SnGaAgTe4 (space group I-4), conduction electrons / r²SCAN + SOC (remark: The undoped crystal's own electrons and holes change the coefficient by 10 μV/K or more up to 10¹⁹ per cm³ at 900 K, and the second set's often at heavier doping and lower temperature too. Those values hang on the gap, and on giving electrons and holes the same relaxation time. r2SCAN usually makes a gap too narrow. HSE06 gives these bands a gap of 0.96 eV) / Seebeck coefficient at 300 K and a carrier concentration of 1e+18 cm⁻³ -382 uV/K / Seebeck coefficient at 300 K and a carrier concentration of 1e+19 cm⁻³ -195 uV/K / Seebeck coefficient at 300 K and a carrier concentration of 1e+20 cm⁻³ -68 uV/K / Seebeck coefficient at 300 K and a carrier concentration of 1e+21 cm⁻³ -44 uV/K
NH4Ge3O8B (space group P-1), conduction electrons / HSE06 + SOC / Seebeck coefficient at 300 K and a carrier concentration of 1e+18 cm⁻³ -403 uV/K / Seebeck coefficient at 300 K and a carrier concentration of 1e+19 cm⁻³ -212 uV/K / Seebeck coefficient at 300 K and a carrier concentration of 1e+20 cm⁻³ -68 uV/K
NdLi3Sb2 (space group P-3m1), conduction electrons / HSE06 / Seebeck coefficient at 300 K and a carrier concentration of 1e+18 cm⁻³ -71 uV/K / Seebeck coefficient at 300 K and a carrier concentration of 1e+19 cm⁻³ -225 uV/K / Seebeck coefficient at 300 K and a carrier concentration of 1e+20 cm⁻³ -101 uV/K / Seebeck coefficient at 300 K and a carrier concentration of 1e+21 cm⁻³ -35 uV/K
BaAu2S4O16 (space group C2/m), conduction electrons / HSE06 + SOC (remark: The electrons are so heavy that they may hop rather than move in bands, which the calculation assumes) / Seebeck coefficient at 300 K and a carrier concentration of 1e+18 cm⁻³ -749 uV/K / Seebeck coefficient at 300 K and a carrier concentration of 1e+19 cm⁻³ -551 uV/K / Seebeck coefficient at 300 K and a carrier concentration of 1e+20 cm⁻³ -351 uV/K / Seebeck coefficient at 300 K and a carrier concentration of 1e+21 cm⁻³ -142 uV/K
Y3O3S (space group R-3), hole carriers / r²SCAN + SOC (remark: The undoped crystal's own electrons and holes change the coefficient by 10 μV/K or more up to 10¹⁸ per cm³ at 600 K and up to 10¹⁹ at 900 K, and the second set's often at heavier doping and lower temperature too. Those values, of which some even have their sign reversed, hang on the gap, and on giving electrons and holes the same relaxation time. r2SCAN usually makes a gap too narrow. HSE06 gives these bands a gap of 1.39 eV) / Seebeck coefficient at 300 K and a carrier concentration of 1e+18 cm⁻³ 763 uV/K / Seebeck coefficient at 300 K and a carrier concentration of 1e+19 cm⁻³ 564 uV/K / Seebeck coefficient at 300 K and a carrier concentration of 1e+20 cm⁻³ 366 uV/K / Seebeck coefficient at 300 K and a carrier concentration of 1e+21 cm⁻³ 166 uV/K
CdHg2MgTe4 (space group I-42m), hole carriers / HSE06 + SOC / Seebeck coefficient at 300 K and a carrier concentration of 1e+18 cm⁻³ 466 uV/K / Seebeck coefficient at 300 K and a carrier concentration of 1e+19 cm⁻³ 273 uV/K / Seebeck coefficient at 300 K and a carrier concentration of 1e+20 cm⁻³ 107 uV/K / Seebeck coefficient at 300 K and a carrier concentration of 1e+21 cm⁻³ 31 uV/K
BiLuO3 (space group R3c), conduction electrons / r²SCAN + SOC / Seebeck coefficient at 300 K and a carrier concentration of 1e+18 cm⁻³ -558 uV/K / Seebeck coefficient at 300 K and a carrier concentration of 1e+19 cm⁻³ -361 uV/K / Seebeck coefficient at 300 K and a carrier concentration of 1e+20 cm⁻³ -177 uV/K / Seebeck coefficient at 300 K and a carrier concentration of 1e+21 cm⁻³ -56 uV/K
Ba6Mg7F26 (space group Immm), electrons / r²SCAN + SOC / Seebeck coefficient at 300 K and a carrier concentration of 1e+18 cm⁻³ -409 uV/K / Seebeck coefficient at 300 K and a carrier concentration of 1e+19 cm⁻³ -218 uV/K / Seebeck coefficient at 300 K and a carrier concentration of 1e+20 cm⁻³ -71 uV/K